First-principles data

formula; symmetry; system; functional; result
Hf3NiN; Cmcm; -; r2SCAN meta-GGA; "density of states within about 0.2 eV of the Fermi level 0.422 states/eV per atom; shear modulus (Hill average) 101.6 GPa; Young's modulus (Hill average) 257.3 GPa; Poisson's ratio (Hill average) 0.266; longitudinal speed of sound in a polycrystal 4.943 km/s; transverse speed of sound in a polycrystal 2.789 km/s"
Cu5Zn2Ga; I4/mmm; +3.6% uniaxial strain along [110], other dimensions held; vdW-DF; density of states within about 0.2 eV of the Fermi level 0.280 states/eV per atom